Computed values

Q: What does r2SCAN give for Be3ZnS3Se [P3m1]?
A: The mean electron effective mass is 0.46 m_e.

Q: What does r2SCAN+SOC give for CaLaS2F [P4/nmm]?
A: The mean electron effective mass is 0.46 m_e.

Q: What does rVV10 give for Pb4Be2S3Se3 [C2/m]?
A: The mean electron effective mass is 0.24 m_e.

Task: estimate the optB86b-vdW+SOC result for Lu2TeH4 [R-3m].
Answer: mean electron effective mass 0.64 m_e

Q: What does AK13 give for Cs2CdZrO4 [I-4]?
A: The mean electron effective mass is 1.11 m_e.

Task: estimate the PBEsol result for K3RbBeP2 [R3m].
Answer: mean electron effective mass 0.30 m_e

Q: What does r2SCAN give for Be4CdS5 [I-4m2] (remark: doubtful)?
A: The mean electron effective mass is 0.44 m_e.

Task: estimate the r2SCAN+D3(BJ)-ATM result for ZnTa2N4 [Fd-3m].
Answer: mean electron effective mass 0.22 m_e

Task: estimate the BEEF-vdW result for Sb2Se2BrCl [Cm].
Answer: mean electron effective mass 0.34 m_e

Q: What does LMBJ give for Sc4InGaN6 [P2/m] (remark: doubtful)?
A: The mean electron effective mass is 0.59 m_e.

Task: estimate the PBEsol result for NaCaP [F-43m].
Answer: mean electron effective mass 0.66 m_e

Q: What does r2SCAN+rVV10 give for SrZnW2O8 [I-4]?
A: The mean electron effective mass is 0.92 m_e.

Q: What does PBEsol give for Li2ZnSnS3Se [P1]?
A: The mean electron effective mass is 0.32 m_e.

Task: estimate the r2SCAN result for HgIn2PbCl4 [C2/m].
Answer: mean electron effective mass 0.41 m_e

Q: What does PBEsol give for BaHfAs2O8 [C2/m] (remark: doubtful)?
A: The mean electron effective mass is 0.50 m_e.

Q: What does HSE06 give for InBiTe2 [R3m] (remark: doubtful)?
A: The mean electron effective mass is 0.22 m_e.

Task: estimate the r2SCAN result for SrSc2HfO6 [P-3m1].
Answer: mean electron effective mass 1.07 m_e

Task: estimate the TASK result for LiNbIrTl [F-43m].
Answer: mean electron effective mass 0.34 m_e

Task: estimate the LMBJ result for NaSnAs [P3m1].
Answer: mean electron effective mass 0.28 m_e

Task: estimate the HSE03 result for Mg3ZnSeTe3 [Pm].
Answer: mean electron effective mass 0.18 m_e

Q: What does AM05 give for AgHg2ScSe3S [Cm]?
A: The mean electron effective mass is 0.21 m_e.

Task: estimate the GAM result for Ga2STe2 [Cc].
Answer: mean electron effective mass 0.21 m_e

Q: What does HSE06 give for BiSO [I4/mmm]?
A: The mean electron effective mass is 0.34 m_e.

Q: What does PBEsol+D3(BJ) give for CsRbTeF6 [P3] (remark: doubtful)?
A: The mean electron effective mass is 3.39 m_e.